DFT results

Calculations on monoclinic FrRb₂I₂Br (Cm) with r2SCAN yield an average distance d_avg from Br to the 6 nearest atoms of 3.621 Å and an average distance d_avg from I to the 6 nearest atoms of 3.762 Å.
With HSE06, we obtain for monoclinic Rb₂KInIBr₃ (Pm) an average distance d_avg from Br to the 6 nearest atoms of 3.451 Å and an average distance d_avg from I to the 6 nearest atoms of 3.557 Å.
With r2SCAN, we obtain for Cs2KInBr2Cl2 (P2/m) an average distance d_avg from Br to the 6 nearest atoms of 3.418 Å and an average distance d_avg from Cl to the 6 nearest atoms of 3.416 Å.
With r2SCAN, we obtain for monoclinic FrTlIBr (P2/m) an average distance d_avg from Br to the 6 nearest atoms of 3.653 Å and an average distance d_avg from I to the 6 nearest atoms of 3.656 Å.